Q: What does r²SCAN+rVV10 shifted to the HSE06 gap give for AuSbTe in C2/c, no. 15?
A: The computed E_onset − Eg is 0.28 eV, the photon energy at which the direct absorption coefficient reaches 10 μm⁻¹ is 0.82 eV, the direct optical absorption coefficient α at λ = 589 nm is 83 per μm and the limiting efficiency of a 0.5-micrometre-thick solar cell based on the direct absorption spectrum is 9.9 %.

Task: estimate the r²SCAN shifted to the HSE06 gap result for BaCoN3 in C2/m.
Answer: computed E_onset − Eg 0.09 eV, photon energy at which the direct absorption coefficient reaches 10 μm⁻¹ 2.21 eV, direct optical absorption coefficient α at λ = 589 nm 1.1 per μm and limiting efficiency of a 0.5-micrometre-thick solar cell based on the direct absorption spectrum 19.9 %

Task: estimate the r²SCAN+rVV10 shifted to the HSE06 gap result for As4Ba2Be2Th in C2/m, no. 12.
Answer: computed E_onset − Eg 0.40 eV, photon energy at which the direct absorption coefficient reaches 10 μm⁻¹ 1.95 eV, direct optical absorption coefficient α at λ = 589 nm 13 per μm and limiting efficiency of a 0.5-micrometre-thick solar cell based on the direct absorption spectrum 14.5 %

Q: What does r²SCAN+rVV10 shifted to the HSE06 gap give for BaTm2Te4 in Pnma (remark: 4f levels left out)?
A: The computed E_onset − Eg is 0.83 eV, the photon energy at which the direct absorption coefficient reaches 10 μm⁻¹ is 2.78 eV, the direct optical absorption coefficient α at λ = 589 nm is 0.80 per μm and the limiting efficiency of a 0.5-micrometre-thick solar cell based on the direct absorption spectrum is 13.0 %.

Q: What does r²SCAN shifted to the HSE06 gap give for V5S8 in C2/m?
A: The computed E_onset − Eg is 0.07 eV, the photon energy at which the direct absorption coefficient reaches 10 μm⁻¹ is 1.23 eV, the direct optical absorption coefficient α at λ = 589 nm is 42 per μm and the limiting efficiency of a 0.5-micrometre-thick solar cell based on the direct absorption spectrum is 30.5 %.

Q: What does r²SCAN shifted to the HSE06 gap give for Fe2RbS3 in Cmcm, no. 63?
A: The computed E_onset − Eg is 0.07 eV, the photon energy at which the direct absorption coefficient reaches 10 μm⁻¹ is 2.59 eV, the direct optical absorption coefficient α at λ = 589 nm is 0.00 per μm and the limiting efficiency of a 0.5-micrometre-thick solar cell based on the direct absorption spectrum is 12.2 %.

Task: estimate the r²SCAN+rVV10 shifted to the HSE06 gap result for Ca2S4Sn in Cmmm, no. 65.
Answer: computed E_onset − Eg 0.24 eV, photon energy at which the direct absorption coefficient reaches 10 μm⁻¹ 3.47 eV, direct optical absorption coefficient α at λ = 589 nm 0.19 per μm and limiting efficiency of a 0.5-micrometre-thick solar cell based on the direct absorption spectrum 15.3 %

Q: What does r²SCAN+rVV10 shifted to the HSE06 gap give for KAgScBr6 in C2?
A: The computed E_onset − Eg is 0.12 eV, the photon energy at which the direct absorption coefficient reaches 10 μm⁻¹ is 1.24 eV, the direct optical absorption coefficient α at λ = 589 nm is 19 per μm and the limiting efficiency of a 0.5-micrometre-thick solar cell based on the direct absorption spectrum is 24.8 %.

Task: estimate the r²SCAN+rVV10 shifted to the HSE06 gap result for CdMgSSe in P3m1, no. 156.
Answer: computed E_onset − Eg 0.04 eV, photon energy at which the direct absorption coefficient reaches 10 μm⁻¹ 3.84 eV, direct optical absorption coefficient α at λ = 589 nm 0.00 per μm and limiting efficiency of a 0.5-micrometre-thick solar cell based on the direct absorption spectrum 12.6 %

Task: estimate the r²SCAN+rVV10 shifted to the HSE06 gap result for SbSe4U in C2/m, no. 12.
Answer: computed E_onset − Eg 0.17 eV, photon energy at which the direct absorption coefficient reaches 10 μm⁻¹ 2.11 eV, direct optical absorption coefficient α at λ = 589 nm 9.8 per μm and limiting efficiency of a 0.5-micrometre-thick solar cell based on the direct absorption spectrum 27.6 %

Q: What does r²SCAN+rVV10 shifted to the HSE06 gap give for Cs2P2Zr in Ibam, no. 72?
A: The computed E_onset − Eg is 0.01 eV, the photon energy at which the direct absorption coefficient reaches 10 μm⁻¹ is 1.79 eV and the limiting efficiency of a 0.5-micrometre-thick solar cell based on the direct absorption spectrum is 32.7 %.

Q: What does r²SCAN+rVV10 shifted to the HSE06 gap give for Ba5Bi2OSe in P4/mmm, no. 123?
A: The computed E_onset − Eg is 0.04 eV, the photon energy at which the direct absorption coefficient reaches 10 μm⁻¹ is 1.80 eV, the direct optical absorption coefficient α at λ = 589 nm is 18 per μm and the limiting efficiency of a 0.5-micrometre-thick solar cell based on the direct absorption spectrum is 29.4 %.

Task: estimate the r²SCAN+rVV10 shifted to the HSE06 gap result for CaMn2Sb2 in P-3m1, no. 164.
Answer: computed E_onset − Eg 1.08 eV, photon energy at which the direct absorption coefficient reaches 10 μm⁻¹ 2.30 eV, direct optical absorption coefficient α at λ = 589 nm 6.3 per μm and limiting efficiency of a 0.5-micrometre-thick solar cell based on the direct absorption spectrum 8.0 %

Q: What does r²SCAN+rVV10 shifted to the HSE06 gap give for AgLaSSrTe2 in Cmcm, no. 63?
A: The computed E_onset − Eg is 0.63 eV, the photon energy at which the direct absorption coefficient reaches 10 μm⁻¹ is 2.87 eV, the direct optical absorption coefficient α at λ = 589 nm is 0.45 per μm and the limiting efficiency of a 0.5-micrometre-thick solar cell based on the direct absorption spectrum is 13.3 %.

Q: What does r²SCAN shifted to the HSE06 gap give for Ag2Cl2HgO in Cmc21, no. 36?
A: The computed E_onset − Eg is 0.49 eV, the photon energy at which the direct absorption coefficient reaches 10 μm⁻¹ is 3.68 eV, the direct optical absorption coefficient α at λ = 589 nm is 0.00 per μm and the limiting efficiency of a 0.5-micrometre-thick solar cell based on the direct absorption spectrum is 9.7 %.

Task: estimate the r²SCAN+rVV10 shifted to the HSE06 gap result for CsBaSb in P4/nmm.
Answer: computed E_onset − Eg 0.25 eV, photon energy at which the direct absorption coefficient reaches 10 μm⁻¹ 2.30 eV, direct optical absorption coefficient α at λ = 589 nm 7.4 per μm and limiting efficiency of a 0.5-micrometre-thick solar cell based on the direct absorption spectrum 20.9 %